Simulation summary

1. SrPdH₂ (space group R-3m, no. 166): rSCAN electron effective mass 0.27 m_0
2. SnInPSe (space group P3m1, no. 156): r2SCAN+D3(BJ) electron effective mass 0.09 m_0
3. Mg₂SnGeO₆ (space group R3, no. 146): r2SCAN+D3(BJ) electron effective mass 0.33 m_0
4. PtSnS₂Se (space group C2/m, no. 12): r2SCAN+rVV10 (remark: doubtful) electron effective mass 0.36 m_0
5. RbKAg₂Se₂ (space group P4mm, no. 99): HSE06 electron effective mass 0.20 m_0
6. BaSr2SiO5 (space group Fmmm): PBEsol (remark: doubtful: two programs disagree under PBEsol) electron effective mass 1.18 m_0
7. NaBiSTe (space group R3m, no. 160): LDA electron effective mass 0.15 m_0
8. Ge₂AlTaO₆ (space group Pmm2, no. 25): r2SCAN electron effective mass 0.41 m_0
9. HfSi2C3 (space group P3m1): MS0 (remark: doubtful) electron effective mass 0.69 m_0
10. Sn₂NiF₆ (space group P-3, no. 147): rVV10 electron effective mass 2.62 m_0
11. AgRbBi₂S₄ (space group C2, no. 5): TASK electron effective mass 0.43 m_0
12. BaSr2CaS4 (space group P2/m): AM05 (remark: doubtful) electron effective mass 0.42 m_0